Simulation summary

Task: estimate the DFT-r2SCAN result for Co5 Ti4 V1 (space group P4/mmm, #123).
Answer: optical dielectric constant (real part, 633 nm) 14 and imaginary part of the relative permittivity at 633 nm 20

Q: What does DFT-r2SCAN give for ordered Ba$_{0.5}$Sr$_{0.5}$Si$_{2}$O$_{2}$N$_{2}$ (space group P1, #1)?
A: The nearest-neighbour bond length d(Si–O) is 1.61 Å, the nearest-neighbour bond length d(Si–N) is 1.73 Å, the nearest-neighbour bond length d(Sr–O) is 2.51 Å and the nearest-neighbour bond length d(Ba–O) is 2.59 Å.

Q: What does DFT-r2SCAN give for La8Zn2Ga (space group C2/m)?
A: The electric field gradient V$_{zz}$ at Zn is 0.60 ×10²¹ V/m², the EFG asymmetry (Zn) is 0.45, the modulus of the zinc nuclear quadrupole coupling e²Qq/h is 1.76 MHz, the position of the highest-frequency peak in the zinc NQR spectrum is 0.510 MHz, the electric field gradient V$_{zz}$ at Ga is -1.72 ×10²¹ V/m² and the EFG asymmetry (Ga) is 0.06.

Q: What does DFT-r2SCAN give for Ni6 Si4 Zr1 (space group P-6m2, #187)?
A: The Zr 4d orbital occupancy per atom is 3.2, the centroid of the occupied Zr 4d PDOS (E$_{F}$ = 0) is -2.88 eV, the Ni 3d orbital occupancy per atom is 8.9, the centroid of the occupied Ni 3d PDOS (E$_{F}$ = 0) is -2.61 eV, the Si 3p orbital occupancy per atom is 3.1 and the centroid of the occupied Si 3p PDOS (E$_{F}$ = 0) is -4.61 eV.